With PBEsol+DMFT, we obtain for the (001) surface of Ba2MnO4 (I4/mmm) (13.1 Å film) (remark: not the ground state) a largest screened d-shell local moment in the paramagnetic phase of 2.968 Bohr magnetons and a maximum instantaneous local moment of a d shell of 3.171 Bohr magnetons.

Calculations on In2S3 (R-3c, rhombohedral) with GAM yield a computed widest DOS gap near the Fermi level E_F of 0.854 eV and a computed ε(lowest unoccupied) − ε(highest occupied) of 0.854 eV. In experiments on In2S3 (β, I41/amd), the band gap is 2.1 eV (indirect).

With PBEsol+SOC, we obtain for Mn2Ge (I4/mmm) a mean density of states in a window of roughly ±0.2 eV centred on E_F of 1.130 states/eV per atom, a maximum spin magnetic moment on a single atom of 2.334 Bohr magnetons and a maximum absolute local orbital moment of 0.021 Bohr magnetons.

Calculations on L12 FePd3 (Pm-3m, cubic) with HSE12s yield a mean density of states in a window of roughly ±0.4 eV centred on E_F of 0.380 states/eV per atom, a spin polarization near E_F of -31.13 % and a maximum spin magnetic moment on a single atom of 3.996 Bohr magnetons. Measurements on it find an ordered moment of 2.73 μB (Cu3Au type, for Fe, 300 K, neutron diffraction and magnetization).

Calculations on a substitutional Ge impurity at the Al site in Ga2AlAsSb2 (Cm, monoclinic) (substitution level 1/6) with SevenNet-l3i5 (machine-learned potential) yield a ΔE_sub of 0.9 eV.

Calculations on a neutral vacancy on the Cu sublattice (site 4 of 4) in PtPd2Cu9 (P4/mmm, tetragonal) (48 atoms per supercell, pure elements as reference) with r2SCAN meta-GGA yield a defect formation enthalpy ΔH_f of 1.3 eV.

With r2SCAN meta-GGA, we obtain for the (110) surface of La3AuGa2 (P4/mmm) (5.3 Å film) a work function φ of 2.7 eV.

With r2SCAN meta-GGA, we obtain for neutral H at an interstitial site in KInW2O8 (P-3m1, trigonal) (36-atom host supercell) (remark: doubtful: the cell isn't fully relaxed) a total spin moment per cell of 1 Bohr magnetons and a maximum spin magnetic moment on a single atom of 0.364 Bohr magnetons.

Calculations on a substitutional Cd impurity at the Mo site in TaMoN (P4/nmm, tetragonal) (substitution level 1/8) with r2SCAN meta-GGA yield a lattice constant a of 3.068 angstrom, a unit cell dimension c of 7.960 angstrom, a mean dopant–nearest-neighbour distance of 2.421 angstrom and a volume change per atom of 1.241 %.

Calculations on the (010) surface of TiNb3Ga2 (Cmmm) (13.0 Å film) with DFT (PBEsol) yield a mean nearest-neighbour distance of 2.739 angstrom, a distance between the top and bottom atomic planes of the slab of 10.68 angstrom and a min. internuclear distance of 2.718 angstrom.

With DFT (PBEsol), we obtain for a substitutional In impurity at the Ag site in AuAg2Sn (P4/mmm, tetragonal) (substitution level 1/16) a mean density of states in a window of roughly ±0.4 eV centred on E_F of 0.315 states/eV per atom.

Calculations on Ca2PtPd3Ga4 (C222, orthorhombic) with optB88-vdW yield a mean density of states in a window of roughly ±0.4 eV centred on E_F of 0.445 states/eV per atom.

Calculations on a neutral vacancy on the Pt sublattice (next to 6 Al, 4 Nb and 2 Pt) in NbMoPt2Al4 (Pmm2, orthorhombic) (32 atoms per supercell, pure elements as reference) with r2SCAN meta-GGA yield a defect formation enthalpy ΔH_f of 0.9 eV.

With r2SCAN meta-GGA, we obtain for a substitutional As impurity at the Sn site (site 2 of 2) in ScRu4Sn3 (I4/mmm, tetragonal) (substitution level 1/12) a lattice constant a of 4.500 angstrom, a unit cell dimension c of 12.71 angstrom, a ⟨d⟩ from the doped site to its 8 NNs of 2.651 angstrom and a volume change per atom of -0.923 %.

Calculations on the (010) surface of CdZnSeTe (Cc) (4.3 Å film) with HSE06 hybrid DFT yield a computed electronic band gap of 3.0 eV.

Calculations on Pt8In (I4/mmm) with MACE-MPA-0 (machine-learned potential) (remark: without LO-TO splitting) yield a highest Γ-point phonon frequency of 163 cm⁻¹.

Calculations on Ba2VO4 (Fmmm, orthorhombic) with vdW-DF (remark: doubtful: the result may owe much to the strain of another method's geometry) yield a magnetic moment per atom of 0.1 μB per atom.

With HSE06 hybrid DFT, we obtain for a SrAgCu(11-20) slab (P-6m2, hexagonal) (film thickness 13.4 Å) a computed electronic band gap of 0.0 eV.

With HSE06 hybrid DFT, we obtain for an UN2(111) slab (Fm-3m, cubic) (film thickness 9.0 Å) an electron affinity of 4.3 eV.

With r2SCAN+D3(BJ), we obtain for a 2D form of 2H-NbTe2 (1L) a mean density of states in a window of roughly ±0.2 eV centred on E_F of 0.976 states/eV per atom.

Calculations on a neutral native Al interstitial in Zn3Al2O6 (R3m, rhombohedral) (44-atom host supercell) with r2SCAN+rVV10 yield a total spin moment per cell of 1 Bohr magnetons and a maximum spin magnetic moment on a single atom of 0.086 Bohr magnetons.

Calculations on a substitutional Pb impurity at the Ga site in ordered LiIn0.5Ga0.5S2 (I-4, tetragonal) (substitution level 1/4) with RS-DDH (remark: doubtful) yield a total spin moment per cell of 0.500 Bohr magnetons and a maximum spin magnetic moment on a single atom of 0.080 Bohr magnetons.

Calculations on Mg5Hf3 (P4/mmm) with DFT (PBEsol) yield a volume per atom of 22 Å3/atom.

With optPBE-vdW, we obtain for a substitutional Sb impurity at the Ag site (6-fold site) in Ag5Se4 (I4/m, tetragonal) (substitution level 1/15) a mean density of states in a window of roughly ±0.4 eV centred on E_F of 0.410 states/eV per atom.

With DFT (PBEsol), we obtain for a substitutional Nb impurity at the vanadium site in MgCu2V2O8 (C2/m, monoclinic) (substitution level 1/4) (remark: not the ground state) a mean density of states in a window of roughly ±0.4 eV centred on E_F of 0.190 states/eV per atom, a spin polarization near E_F of -54.83 %, a total spin moment per cell of 3.766 Bohr magnetons and a maximum spin magnetic moment on a single atom of 0.531 Bohr magnetons.

With DFT (PBEsol), we obtain for a Cr2Fe(001) slab (Fmmm, orthorhombic) (film thickness 11.9 Å) a magnetic moment per atom of 0.7 μB per atom.

With HSE06+D3(BJ), we obtain for a neutral vacancy on the S sublattice in LaCu2Bi2S2O4 (I4/mmm, tetragonal) (33 atoms per supercell, pure elements as reference) (remark: doubtful: it includes the strain energy of another functional's geometry) a defect formation enthalpy ΔH_f of 1.1 eV.

With MS-B86bl, we obtain for the (11-20) surface of ZrTiAs2 (R3m) (5.5 Å film) a mean density of states in a window of roughly ±0.2 eV centred on E_F of 0.596 states/eV per atom.

With MS2, we obtain for a PbSnTe2(11-20) slab (R3m, rhombohedral) (film thickness 8.8 Å) a computed electronic band gap of 0.9 eV.

With r2SCAN meta-GGA, we obtain for Sc2HfTiIr3 (Cm) a ρ_calc of 11.59 g/cm³, a mean nearest-neighbour distance of 2.720 angstrom, an average distance from Hf to its 7 nearest neighbors of 2.727 angstrom and an average distance from Ti to its 7 nearest neighbors of 2.717 angstrom.

Calculations on the (10-10) surface of Co2NiGa3 (P-3m1) (10.5 Å film) with DFT (PBEsol) yield a mean nearest-neighbour distance of 2.393 angstrom, a distance between the top and bottom atomic planes of the slab of 9.368 angstrom and a min. internuclear distance of 2.289 angstrom.

With r2SCAN+rVV10, we obtain for Ta5TiFe2 (P-4m2, tetragonal) (remark: doubtful: the cells may differ in a second way, such as a distortion that only some of them made, so their differences needn't come from the stated change) an enthalpy of mixing ΔH_mix from the Pm-3n end members Ta3Fe and Ti3Fe of -4.641 meV/atom.